First-principles data

crystal & case & functional & remark & result \\
\hline
baddeleyite (zirconium(IV) oxide) & point defect Mn$_{\mathrm{Zr}}$, charge +1, spin 2, about C1 symmetry, nucleus: Mn with 6 O at 1.83 to 2.05 Å, part of the defect and with the most spin & HSE06 & not checked against measurements & nuclear quadrupole coupling constant of ⁵⁵Mn 27.9 MHz; EFG asymmetry parameter η 0.77 \\
gallium mononitride & Mn$_{\mathrm{Ga}}$–Cd$_{\mathrm{Ga}}$ center, charge -1, spin 2, about Cs symmetry, nucleus: Mn with 4 N at 1.87 to 2.01 Å, part of the defect and with the most spin & DD-PBE0 on HSE06 geometries & not checked against measurements & nuclear quadrupole coupling constant of ⁵⁵Mn -31.1 MHz \\